{"formula": "β-Ga2O3 (001) twin boundary", "xc": "r2SCAN meta-GGA", "shortest distance between two gallium atoms [Å]": 3.04, "minimum interatomic distance between Ga and O [Å]": 1.77, "shortest distance between two oxygen atoms [Å]": 2.45}